Within r2SCAN, SmCoC2 in Amm2 is found to have a NN C–C separation of 1.37 Å, a Co–C nearest-neighbor distance of 1.94 Å and a Sm–C nearest-neighbor distance of 2.69 Å.

Within r2SCAN, Sn2AlAgSr in No. 119 is found to have an Ag–Sn nearest-neighbor distance of 2.79 Å, an Al–Sn nearest-neighbor distance of 2.79 Å and a Sr–Sn nearest-neighbor distance of 3.62 Å.

Within r2SCAN, Sc2ZnIn2 in Amm2 is found to have a Zn–In nearest-neighbor distance of 2.65 Å, a Sc–Zn nearest-neighbor distance of 3.00 Å and a Sc–In nearest-neighbor distance of 3.06 Å.

Within r2SCAN, CuZr4O2 in No. 63 is found to have a Zr–O nearest-neighbor distance of 2.21 Å and a Zr–Cu nearest-neighbor distance of 2.65 Å.

BaCmAgPo3 in Cmcm was studied in r2SCAN+rVV10, where its Ag–Po nearest-neighbor distance equals 2.88 Å, its nearest-neighbour distance d(Cm–Po) equals 3.21 Å and its Ba–Po nearest-neighbor distance equals 3.55 Å.

YRbFr2F6 in No. 225 was studied in r2SCAN, where its Y–F nearest-neighbor distance equals 2.17 Å, its Rb–F nearest-neighbor distance equals 2.69 Å and its Fr–F nearest-neighbor distance equals 3.44 Å.

ZnZrY in No. 129 was studied in r2SCAN, where its Zr–Zn nearest-neighbor distance equals 2.83 Å and its Y–Zn nearest-neighbor distance equals 2.89 Å.

Within r2SCAN, Ga3AgZr2 in No. 8 is found to have an Ag–Ga nearest-neighbor distance of 2.51 Å, a NN Ga–Ga separation of 2.51 Å and a Zr–Ga nearest-neighbor distance of 2.87 Å.

Within r2SCAN, Zn2ZrSc2 in No. 127 is found to have a NN Zn–Zn separation of 2.71 Å, a Sc–Zn nearest-neighbor distance of 2.77 Å and a Zr–Zn nearest-neighbor distance of 3.06 Å.

Within r2SCAN, Au4AgSr2Si3 in No. 115 is found to have an Au–Si nearest-neighbor distance of 2.42 Å, an Ag–Au nearest-neighbor distance of 2.67 Å and a Sr–Au nearest-neighbor distance of 3.35 Å.

RhNi2MgN in No. 123 was studied in r2SCAN, where its Ni–N nearest-neighbor distance equals 1.88 Å, its Rh–N nearest-neighbor distance equals 2.04 Å and its Mg–Rh nearest-neighbor distance equals 2.66 Å.

Within r2SCAN, Mg2Ga2Sn in P4/mbm is found to have a NN Ga–Ga separation of 2.63 Å, a Mg–Ga nearest-neighbor distance of 2.79 Å and a NN Sn–Sn separation of 3.20 Å.